Calculated properties

Within LDA, a (100) slab of ordered AlP0.4As0.6 in I-4m2, #119 (4.0 Å film) is found to have an electron affinity χ of 3.98 eV. A (110) slab of zinc-blende BP in F-43m, #216 (9.6 Å film) was studied in LDA, where its specific surface energy equals 2.41 J/m^2. Within HSE06@PBE, the (110) surface of zinc-blende CdSe in F-43m (17.2 Å film) is found to have an ionization potential of 6.21 eV. When CdSe (phase not stated) is measured, the ionisation energy is 6.62 eV (single crystal, (110) face, 1x1 surface). Within GGA-PBE, Zn substituting for Fe in Fe2Ni in P-3m1 (1 in 18) is found to have a cell length a of 4.042 Å, a cell parameter along the c axis of 2.476 Å, an average of the 8 shortest interatomic distances from the doping site of 2.500 Å and a per-atom volume change ΔV/V0 of 0.497 %.